{"compound": "WZ aluminum arsenide", "system": "(21-30) face", "method": "r2SCAN", "E_surf [J/m^2]": 0.79}
{"compound": "cubic Ni4MnZr", "space_group": "F-43m", "system": "(311) face", "method": "r2SCAN", "E_surf [J/m^2]": 2.29}
{"compound": "cubic Ti7UN8", "space_group": "Fm-3m", "system": "(100) face", "method": "r2SCAN", "E_surf [J/m^2]": 1.40}
{"compound": "Nb2S5", "space_group": "P321", "system": "(0001) surface", "method": "r²SCAN+D4", "remark": "perhaps lowered by a distortion", "E_surf [J/m^2]": 0.10}
{"compound": "rhombohedral NaMo2P3O12", "space_group": "R-3c", "system": "(01-12) face", "method": "r²SCAN+rVV10", "E_surf [J/m^2]": 0.93}
{"compound": "tetragonal AlBe2AgTe4", "space_group": "I-42m", "system": "(001) face", "method": "r²SCAN+rVV10", "E_surf [J/m^2]": 0.58}
{"compound": "tetragonal vanadium pentoxide", "space_group": "P4mm", "system": "(210) face", "method": "r2SCAN", "E_surf [J/m^2]": 0.67}
{"compound": "Au2HfAl", "space_group": "Fm-3m", "system": "(211) surface", "method": "PBEsol", "E_surf [J/m^2]": 1.47}
{"compound": "defect chalcopyrite zinc indium selenide", "system": "(103) face", "method": "r²SCAN+rVV10", "E_surf [J/m^2]": 0.66}
{"compound": "tetragonal Ti3Si2", "space_group": "P4/mbm", "system": "(310) face", "method": "r2SCAN", "E_surf [J/m^2]": 2.37}
{"compound": "tetragonal AuHf", "space_group": "P4/nmm", "system": "(110) face", "method": "r2SCAN", "E_surf [J/m^2]": 1.63}
{"compound": "K2Zn3Se4", "space_group": "Ibam", "system": "(001) surface", "method": "r2SCAN", "E_surf [J/m^2]": 0.26}
{"compound": "BeAl2GeAs4", "space_group": "I-42m", "system": "(211) surface", "method": "r2SCAN", "E_surf [J/m^2]": 0.93}
{"compound": "monoclinic Ru2Tm3Pr2", "space_group": "C2/c", "system": "(111) face", "method": "r2SCAN", "E_surf [J/m^2]": 1.06}
{"compound": "ZrCuH", "space_group": "P4/nmm", "system": "(110) surface", "method": "r2SCAN", "E_surf [J/m^2]": 1.86}
{"compound": "tetragonal Mo2TiP", "space_group": "I-42m", "system": "(101) face", "method": "r2SCAN", "E_surf [J/m^2]": 2.32}
{"compound": "hexagonal magnesium sulfide", "space_group": "P6_3/mmc", "system": "(0001) face", "method": "r2SCAN", "E_surf [J/m^2]": 0.33}
{"compound": "cubic Ta8Ba7O24", "space_group": "Pm-3m", "system": "(100) face", "method": "r2SCAN", "E_surf [J/m^2]": 1.21}
{"compound": "tetragonal Au2Sc", "space_group": "I4/mmm", "system": "(110) face", "method": "r2SCAN", "E_surf [J/m^2]": 1.20}
{"compound": "rhombohedral Ta2Hf5C6O2", "space_group": "R-3m", "system": "(0001) face", "method": "r2SCAN", "E_surf [J/m^2]": 0.12}
{"compound": "WMo2Al8", "space_group": "C2/m", "system": "(112) surface", "method": "r2SCAN", "E_surf [J/m^2]": 1.94}
{"compound": "tetragonal NiCoB", "space_group": "P4/mbm", "system": "(001) face", "method": "r2SCAN", "E_surf [J/m^2]": 2.77}
{"compound": "monoclinic zirconium pyroarsenate", "space_group": "P2_1", "system": "(101) face", "method": "r2SCAN", "E_surf [J/m^2]": 1.02}
{"compound": "tetragonal CdAg2Si2P4", "space_group": "I-4", "system": "(101) face", "method": "r²SCAN+rVV10", "remark": "perhaps lowered by a distortion", "E_surf [J/m^2]": 0.51}
{"compound": "monoclinic Sn3MgAg2Se4S4", "space_group": "C2/m", "system": "(310) face", "method": "r2SCAN", "E_surf [J/m^2]": 0.42}
{"compound": "monoclinic Ca4Sr4Ba4H5F19", "space_group": "C2", "system": "(114) face", "method": "r2SCAN", "E_surf [J/m^2]": 0.58}
{"compound": "Rh3Bi4", "space_group": "C2/m", "system": "(31-1) surface", "method": "r²SCAN+rVV10", "E_surf [J/m^2]": 0.86}
{"compound": "RbPb26Se26F", "space_group": "Cm", "system": "(21-1) surface", "method": "r2SCAN", "E_surf [J/m^2]": 0.32}
{"compound": "monoclinic Pt2Ge5", "space_group": "C2/c", "system": "(100) face", "method": "r2SCAN", "E_surf [J/m^2]": 0.44}
{"compound": "C11b NbSi2", "space_group": "I4/mmm", "system": "(101) surface", "method": "r2SCAN", "E_surf [J/m^2]": 2.02}
{"compound": "tetragonal bismuth oxytelluride", "space_group": "I4/mmm", "system": "(001) face", "method": "r²SCAN+D4", "remark": "may be polar", "E_surf [J/m^2]": 1.13}
{"compound": "Chevrel-phase Mo3Se4", "system": "(10-11) face", "method": "r2SCAN", "E_surf [J/m^2]": 0.31}